DFT results

Calculations on tetragonal TaNb5In2 in I4/mmm with HISS yield a calculated band gap of 0.00 eV.